DFT results

1. YPtAuAg (space group I-4m2), -0.5% uniaxial strain along [001]: PBEsol (remark: without LO-TO splitting) highest optical phonon frequency at Γ 193 1/cm